Calculated properties

alpha-cristobalite SiO2 (101) surface carrying 4.9 × 10¹⁴ single silanols/cm², band of the Ge-O stretch of OH bonded to Ge (mixed with the motion of the slab's own bonds; the lower in wavenumber of 2 such; one mode per cell) at the reacting site after the step Ge-O-H* + Hf(NMe2)4 → Ge-O-Hf(NMe2)3* + HNMe2 (earlier: GeCl4 binds at O-H and loses Cl as HCl, then H2O replaces the grafted group's Cl with OH, releasing HCl (three times)), 1.6 nm² supercell by GGA-PBEsol (remark: such values missed their lab check in r2SCAN+rVV10; the product may have lower forms; less sure, as it couples to atoms that were held) → harmonic frequency 699 cm-1